Computed values

Compound	Symmetry	System	Functional	Result
ordered Cs$_{0.5}$K$_{0.5}$MgSb	P4mm, tetragonal	neutral Cs monovacancy, 24 atoms/cell	HLE17	calculated largest energy gap near the Fermi level 1.704 eV; calculated HOMO-LUMO gap 0.000 eV
Tl4InI5	Immm	-	mBEEF	calculated smallest valence-to-conduction band gap at the same k-point 2.430 eV
Cu2SnP2	P-3m1	(11-20) surface, 5.7 Å film	r²SCAN	density of states within about 0.2 eV of the Fermi energy 0.543 states/eV per atom
Zr$_4$Ti$_2$NbN$_7$	R$\bar{3}$m, rhombohedral	N-site C (site 3 of 4), with 14.3% carbon	r2SCAN+SOC	density of states within about 0.4 eV of the Fermi energy 0.360 states/eV per atom
In8Sn	I4/mmm	(110) surface, 20.4 Å film	DFT-LDA	work function Φ 4.20 eV
Ta$_2$NbWC$_2$(11$\bar{2}$0) surface	P3m1, trigonal	film thickness 4.6 Å	r2SCAN+SOC	calculated band gap 0.00 eV
NbPtCu	P-6m2	-	GGA-PBEsol	V/N 14.6 Å3/atom
TiNb$_2$Mn$_3$	P4/mmm, tetragonal	-	PET-OMat-S (machine-learned potential)	G$_{VRH}$ 78.99 GPa; VRH-averaged elastic modulus E 208.3 GPa; stiffness matrix element C11 359.1 GPa; stiffness matrix element C12 110.0 GPa; stiffness matrix element C13 106.6 GPa; stiffness matrix element C33 358.8 GPa